According to r2SCAN, La5Ru2Pd (No. 140) has a resistivity times mean free path along worst axis of 30.2 ×10⁻¹⁶ Ω m².
According to r2SCAN, LuNiGa2 (No. 63) has a field gradient Vzz (Lu) of -11.3 ×10²¹ V/m², a field gradient's asymmetry (Lu) of 0.86, a quadrupole coupling size (Lu) of 952 MHz, a highest NQR line (Lu) of 188 MHz, a field gradient Vzz (Ni) of 3.11 ×10²¹ V/m² and a field gradient's asymmetry (Ni) of 0.50.
At the r²SCAN+rVV10 level, C10H15NO (No. 4) shows an electron mass (at 3° from the normal to the ab plane) of 1.4 m_e, an electron mass (along b) of 1.4 m_e and an electron mass (at 3° from a) of 8.7 m_e.
At the r2SCAN level, the 193Ir Mössbauer parameters of Rb2LiIrF6 (No. 225) shows an isomer shift against Ir metal (Ir) of -3.08 mm/s and a quadrupole splitting (Ir) of 0.00 mm/s.
According to r²SCAN+rVV10, C6H10Cl2CuN14 (No. 14) has an electrons per atom (filled shells, Cu 3d) of 9.3, a band centre from the valence band top (filled shells, Cu 3d) of -2.42 eV, an electrons per atom (filled shells, C 2p) of 2.7, a band centre from the valence band top (filled shells, C 2p) of -6.29 eV, an electrons per atom (filled shells, N 2p) of 2.9 and a band centre from the valence band top (filled shells, N 2p) of -5.30 eV.
According to r2SCAN, Sr5Zn4In (P4/mmm) has a states at the Fermi level per eV per atom of its element (Sr 4d) of 0.73, a states at the Fermi level per eV per atom of its element (Zn 3d) of 0.005, a states at the Fermi level per eV per atom of its element (In 5s) of 0.049 and a states at the Fermi level per eV per atom of its element (In 5p) of 0.73.
According to r²SCAN+U, MnNbMoO6 (P42nm) has a mean spins with what they induce (Mn) of 5 μB and a mean spins with what they induce (Mo) of 1 μB.
According to r²SCAN shifted to the HSE06 gap with spin–orbit coupling, Bi3TaO7 (No. 2) has a refractive index at long wavelengths of 2.39, an electronic permittivity of 5.71, a refractive index at 589 nm of 2.51, a birefringence at long wavelengths of 0.032, a birefringence at 589 nm of 0.042 and a Abbe number of 16.
According to HSE06, Rb2NaZn2F7 (No. 139) has a calculated least direct gap of 7.80 eV and a calculated band gap with spin-orbit coupling of 6.37 eV.
At the r²SCAN+rVV10 level, CaIn2Bi (No. 119) shows a resistivity times mean free path along worst axis of 20.4 ×10⁻¹⁶ Ω m².
At the r2SCAN level, AgAlGe2O6 (No. 15) shows a r2SCAN gap without the coupling of 1.97 eV.
At the r2SCAN level, Zr4MnFe3 (No. 123) shows a reflectance (450 nm) of 48 %, a reflectance (550 nm) of 49 %, a reflectance (633 nm) of 48 % and a reflectance (650 nm) of 49 %.